Simulation summary

Within PBEsol ΔSCF on r2SCAN+rVV10 geometries, a surface Zr atom (bonded to 5 O, and to C of the adsorbate; 1.0 Å below the adsorbate-free surface's top heavy atom) beside reacted CF2 (split into CF (on O and Zr) and F (on Zr)) on clean (-111) face of ZrO2 in the monoclinic phase (coverage 0.75 × 10¹⁴ cm⁻²) (remark: its lab check passed, but had no case like this; other products may be lower; less sure for a transition metal in a compound) is found to have a Zr 3d5/2 BE shift from the substrate signal of -0.08 eV.